Simulation summary

Q: What does DFT (r2SCAN) give for H_O-doped MgZnO2 (Pmc2_1, 1.56% of O sites, 6.6×10^20 cm^-3) (ordered alloy, periodic array of neutral dopants, site beside 2 Mg and 2 Zn, at the undoped r2SCAN lattice, site symmetry m, no spin-orbit coupling) (remark: the same calculation in HSE06 missed its lab check; another form is close in energy, and other methods may prefer it)?
A: The electron optical effective mass along a from the rigid bands of the pristine host at equal carrier density is 0.429 m₀, the Drude optical mass parallel to b for the undoped host bands rigidly filled with the same number of conduction electrons is 0.448 m₀ and the conductivity effective mass along c (pristine host, rigid-band model, same electron density) is 0.439 m₀.